Computed values

Calculations on substitutional lanthanum on the zirconium site paired with hydrogen at an interstitial site in zircon (ZrSiO4) (charge state 0, C1 symmetry) with RPBE at r2SCAN's lattice yield a H-O bond distance at the defect in the 96-site cell with one k-point of 1.009 Å and a H···O distance from the defect's H to the nearest acceptor it faces (96-site supercell, single k-point) of 1.737 Å.

With r2SCAN+rVV10, we obtain for wurtzite Al0.75Sc0.25N co-doped with Zn (8.33% of cation sites) and Ti (8.33% of cation sites) (zero stress, single Al28Sc12Ti4Zn4N48 SQS, homogeneous polarization switching via the nonpolar h-BN-like phase) an average relative displacement of anions and cations on polarization reversal of 1.059 Å and an effective charge of an anion over its travel of -3.03 e.

With r2SCAN+rVV10, we obtain for the reaction Si-O + CH3OH → Si-OCH3 + H-O of one molecule with one Si-O bond in P2O5-SiO2 glass with an atomic ratio Si:P of 8:1 (model composition Si32P4O74) (lowest of all such bonds tested) (remark: this method missed its lab check on reaction energies; the glass is a bond-switching model) a reaction energy relative to the gas-phase molecule and the pristine glass (negative = exothermic) of -0.67 eV.

With ωB97M-V/C-PCM//B3LYP-D4, we obtain for the aqueous-phase hydrolysis of the Si-C linkage by H3O⁺ in the Si(OH)3-CH3 cluster representing a low-κ organosilicate dielectric (2 extra explicit H2O, [etchant] = 1 M, dissociative mechanism) (remark: this method missed its lab check; probably too high, as the hydronium must stay beside the bond) a Gibbs free energy barrier at 25 °C (largest rise from the reactants or any preceding minimum) of 158.8 kJ/mol and a log10 of the per-bond transition state theory rate in s⁻¹ at 25 °C in 1 M etchant of -15.0.

With DFT-PBEsol, we obtain for the band of the umbrella of CH3 bonded to N (2 modes per cell) at the reacting site after the step N-Hf(NH2)(NMe2)2* + NH3 → N-Hf(NH2)2(NMe2)* + HNMe2 (earlier: Hf(NMe2)4 binds at N-H and loses NMe2 as HNMe2, then NH3 replaces the grafted group's NMe2 with NH2, releasing HNMe2) on β-Si3N4(0001) with 6.0 NH2 and 6.0 NH per nm² (1.5 nm² cell) (remark: not checked against measurements; another conformer than in r2SCAN+rVV10; the product may have lower forms) an IR intensity per cell with the field normal to the surface of 0.3 km/mol.

With LAK on r2SCAN geometries, we obtain for an O atom (bonded to 4 Zn; 3.67 Å from the defect) at interstitial H (charge -1; as a hydroxyl; nearest metals Zn at 2.4 Å, Zn at 2.6 Å, Zn at 2.7 Å, Zn at 2.9 Å and Zn at 3.0 Å) in amorphous ternary oxide containing indium and zinc in a mole ratio of 1 to 5 (remark: such values missed their lab check; a learned potential made the glass; it may ionize in a larger cell; metals trap two of the electrons, and in HSE06 such forms are almost never as stable as charge +1) a nuclear quadrupole coupling constant C_Q of ¹⁷O of -3.20 MHz.

Calculations on N2O* dissociation to N2* and O* on the PhEt-covered Mo(110) surface (1.7 PhEt/nm²) (1.75 nm² cell, PhEt: ethylbenzene) with harmonic transition-state theory on r2SCAN+rVV10//rev-vdW-DF2 (remark: the same calculation in rev-vdW-DF2 missed its lab check on clean surfaces' barriers; it may split as it lands; the layer rearranges into a higher form than its reference, and a lower one may exist; the search may have missed a lower arrangement of the layer; no saddle was found on the path) yield a log₁₀ of the forward rate constant kf (s⁻¹) at 200 °C of 11.9, a log₁₀ of the forward rate constant kf (s⁻¹) at 300 °C of 12.2 and a log₁₀ of the forward rate constant kf (s⁻¹) at 400 °C of 12.4.

Calculations on Sc–O bond cleavage in Sc(OH)F(H2O)-OSc(OH)2(H2O) (a cluster model of Sc2O3) by H2O2 in aqueous solution with the reagent's O–O bond left intact (3 additional explicit water molecules, 1 M etchant, pathway in which the metal first binds the incoming group) with ωB97M-V/C-PCM//B3LYP-D4 (remark: this method missed its lab check; in ωB97M-V/SMD it lies below a neighboring minimum, so is no barrier from that side; includes the metal's uptake of water; the metal may hold too few waters; forms with a further bridge, which can be much lower, were left out) yield a Gibbs energy ΔG of transition state 2 (transfer of hydrogen) relative to the infinitely separated reactants at 25 °C of -119.1 kJ/mol.